DFT results

Formula; Case; Theory; Remark; Valence band maximum relative to the vacuum above [eV]; Conduction band minimum relative to the vacuum above [eV]
5-layer stack of MoS2 in AbA BcB CbC BcB CaC stacking; sites lettered from the bottom, anions in capitals; LDA; not checked against measurements; -5.521; -4.713
3R-stacked bilayer WSe2 (AbA BcB); under a vertical pressure of 0.5 GPa, sites lettered from the bottom, anions in capitals; optB86b-vdW; not checked against measurements; -5.184; -3.853
WS2 multilayer with 4 layers in AbA BaB AbA BaB registry; sites lettered from the bottom, anions in capitals; rev-vdW-DF2; not checked against measurements; -5.396; -4.293
a 5-layer stack of BN in Ab Bc Ca Ab Ca stacking; sites lettered from the bottom, anions in capitals; LDA; not checked against measurements; -5.841; -1.985